Computed values

Q: What does PBEsol ΔSCF on r²SCAN+rVV10 geometries give for a surface Hf atom (bonded to 7 O, and to F of the adsorbate; 4.4 Å below the adsorbate-free surface's top heavy atom; one of 2 alike) beside reacted ClF3 (split into ClF (with no bond to the surface) and 2 × F (on Hf)) on amorphous HfO$_2$ surface with OH at an areal density of 6.7 nm⁻² (coverage 0.84 per nm²) (remark: its lab check passed, but had no case like this; one small patch, and a learned potential made the glass; its calibration, in a metal, may not carry over; other products may be lower; less sure for a transition metal in a compound)?
A: The Hf 4f7/2 binding energy (referenced to the vacuum level of the adsorbate-free surface, calibrated to one measured line) is 20.25 eV.